## TlInCl₃ (thallium indium chloride) (R3, no. 146), biaxial ε∥ = +1.5%, (0001) plane
DD-r2SCANH results
theoretical energy band gap: 3.73 eV

## L12 HfPt₃ (Pm3̄m, no. 221), biaxial ε∥ = -0.75%, (001) plane
r²SCAN results
frequency of the lowest Γ-point optical mode (negative values denote imaginary frequencies): 112.1 cm^-1

## intermetallic W₂CuPd₃ (Pmm2, no. 25), with the lattice vectors of W₂PtPd₃
LDA results
density of electronic states g(E) within roughly 0.2 eV on either side of the Fermi level: 0.589 states/eV per atom

## Br₂CdCl₂Li₂ (Cmmm, no. 65)
r²SCAN results
volume: 22.8 Å³/atom

## OS₈W₃ (Cmmm, no. 65)
r2SCAN+SOC results
remark: doubtful: the cell and its end members may not have kept one structure
mixing energy relative to WO₃ and WS₃ in the P6/mmm structure: 188.0 meV/atom

## Cs2Ba2AsSb (P4mm), at 1 GPa
r²SCAN results
frequency of the lowest Γ-point optical mode (negative values denote imaginary frequencies): 25.26 cm^-1
ε∞ (isotropic average): 6.055
direction-averaged n(0): 2.461

## LaYInAl (F-43m)
r²SCAN results
volume: 27.3 Å³/atom

## ZrS₂ (zirconium sulfide) (P6₃mc, no. 186)
BEEF-vdW results
frequency of the lowest Γ-point optical mode (negative values denote imaginary frequencies): 14.52 cm^-1

## intermetallic Sc₂HfPd (P4/mmm, no. 123)
r²SCAN results
theoretical density: 7.625 g/cm3
⟨dNN⟩: 2.922 Å
cell length a: 3.285 Å
lattice parameter c: 7.562 Å
average distance from the Pd site to its 12 nearest neighbors: 2.990 Å

## intermetallic SrYPtGa (Amm2, no. 38)
PBEsol results
enthalpy of formation: -0.72 eV atom⁻¹

## BeLi₂Se₄Si (I4̄, no. 82)
PBEsol results
remark: without LO-TO splitting
ω_max(Γ): 494 cm^-1

## Li₃N (lithium nitride) (Pm3̄m, no. 221)
PBEsol results
remark: without LO-TO splitting
ω_max(Γ): 685 cm^-1

## AgCuGa4 (P4/mmm)
r2SCAN+D3(BJ) results
density of electronic states g(E) within roughly 0.2 eV on either side of the Fermi level: 0.263 states/eV per atom

## F₂OSe₂Sr₂Zn₂ (I4/mmm, no. 139)
PBEsol results
volume: 17.0 Å³/atom

## At₂Pb (P6₃mc, no. 186), under uniaxial strain of +2.4% in the [112̄0] direction, other dimensions fixed
rVV10 results
frequency of the lowest Γ-point optical mode (negative values denote imaginary frequencies): 13.90 cm^-1

## AlB₂N₃ (P6₃mc, no. 186), biaxial ε∥ = -1.5%, (0001) plane
DD-RSH-CAM results
theoretical energy band gap: 5.82 eV

## Hf2S3Se (C2/m)
r2SCAN+D3(BJ)-ATM results
enthalpy of formation: -1.80 eV atom⁻¹

## Br₃INb₂O₂ (P1, no. 1)
HSE06 results
theoretical energy band gap: 1.70 eV

## KLiHgF₆ (potassium lithium mercury fluoride) (P312, no. 149)
HSEsol results
theoretical energy band gap: 0.00 eV

## Ba₈PSb₃ (Amm2, no. 38)
HSE06 results
theoretical energy band gap: 0.00 eV

## intermetallic TaNbRh₄Al₆ (I4/mmm, no. 139)
PET-OMat-S (machine-learned potential) results
frequency of the lowest Γ-point optical mode (negative values denote imaginary frequencies): 102.5 cm^-1

## GaInSSe₂TeZn (P1, no. 1)
r²SCAN results
static dielectric constant ε0: 10.2

## intermetallic SrRh₂Sn₂ (I4/mmm, no. 139)
rev-vdW-DF2 results
frequency of the lowest Γ-point optical mode (negative values denote imaginary frequencies): 71.26 cm^-1

## Si4GeSn3 (P2), -1.2% uniaxial strain along [001]
PET-MAD-S 1.6 (machine-learned potential) results
frequency of the lowest Γ-point optical mode (negative values denote imaginary frequencies): 60.30 cm^-1